DFT results

| crystal | symmetry | case | theory | result |
|---|---|---|---|---|
| cubic Ta3Ti | Fm-3m | - | r²SCAN | density of states within about 0.4 eV of the Fermi level 1.508 states/eV per atom; energy of mixing from Ta and Ti in the Im-3m structure 24.05 meV/atom |
| orthorhombic NbMnC | Pnc2 | - | r²SCAN | density of states within about 0.4 eV of the Fermi level 0.483 states/eV per atom; spin polarisation near the Fermi level 6.73 %; largest spin moment on one atom 2.444 μB |
| cubic TiMoNi4 | F-43m | neutral vacancy on the Ti sublattice, supercell size: 24 atoms | SCAN | density of states within about 0.4 eV of the Fermi level 1.058 states/eV per atom; spin polarisation near the Fermi level 5.01 %; net spin moment of the cell 9.839 μB; largest spin moment on one atom 0.809 μB |
| monoclinic NbTi3Si3Ge | Pm | - | PBEsol | density of states within about 0.4 eV of the Fermi level 0.586 states/eV per atom |
| TaSn2S3Se3 | - | Te incorporated on the S sublattice (site 1 of 3) in a sheet, 1 of 9 replaced | PBE | density of states within about 0.4 eV of the Fermi level 0.260 states/eV per atom |
| TaNbN2 | P-6m2 | neutral Nb-on-Ta antisite, 48-atom cell | PBE | density of states within about 0.4 eV of the Fermi level 0.189 states/eV per atom |
| fluorite-type PtAl2 | - | - | rev-vdW-DF2 | density of states within about 0.4 eV of the Fermi level 0.384 states/eV per atom |
| hexagonal NbW2MoS8 | P-6m2 | neutral S antisite on the W site, supercell size: 36 atoms | r2SCAN+SOC | density of states within about 0.4 eV of the Fermi level 0.277 states/eV per atom |